DFT results

| Formula | Space group | Case | Method | Remark | Net moment [μB/atom] |
|---|---|---|---|---|---|
| MnCdTe2 | R3m | - | PBEsol | not the ground state | 1.25 |
| VTaO4 | Cmc21 | on the lattice of ScTaO4 | PBE | - | 0.33 |
| KTiSe2 | R3m | - | rSCAN | - | 0.25 |
| ReWS4 | P-6m2 | in the TaWS4 lattice | LDA (VWN) | - | 0.05 |
| VNbO4 | Cmmm | +1.6% biaxial strain parallel to (001), zero out-of-plane strain | PBEsol | - | 0.30 |
| PdFe5 | P-6m2 | - | PBE | doubtful | 0.55 |
| ReSeTe | P3m1 | - | PBE+D3(BJ) | - | 0.03 |
| FeSi2 | Fm-3m | - | PBEsol | doubtful | 0.06 |